{"compound": "B1 MgO", "system": "boron-titanium pair (B(Mg)–Ti(Mg)), charge +2, spin 1/2, about C1 symmetry, nucleus: O with 5 Mg at 2.09 to 2.16 Å and 1 Ti at 2.10 Å, 2.1 Å from the atom with the most spin", "method": "HSE06", "principal ¹⁷O hyperfine value (smallest in size) [MHz]": 4.28, "principal ¹⁷O hyperfine value (middle in size) [MHz]": 4.71, "principal ¹⁷O hyperfine value (largest in size) [MHz]": -6.46, "core-polarization part of the isotropic ¹⁷O hyperfine coupling [MHz]": 1.68}
{"compound": "GaInSSe2 monolayer (α-In2Se3 type, Se-Ga-S-In-Se bottom to top)", "system": "polar structure (tetrahedral metal below), homogeneous reversal with the lattice fixed, starting from tetrahedral metal below and octahedral above, s is the all-atom path length", "method": "r²SCAN+rVV10", "remark": "not checked against measurements", "electrostatic potential step at s = 2.22 Å (vacuum above minus below) [V]": -0.31, "electrostatic potential step at s = 2.56 Å (vacuum above minus below) [V]": 0.08, "electrostatic potential step at s = 2.89 Å (vacuum above minus below) [V]": 0.46, "electrostatic potential step at s = 3.23 Å (vacuum above minus below) [V]": 0.82, "electrostatic potential step at s = 3.56 Å (vacuum above minus below) [V]": 1.07, "electrostatic potential step at s = 3.89 Å (vacuum above minus below) [V]": 1.20}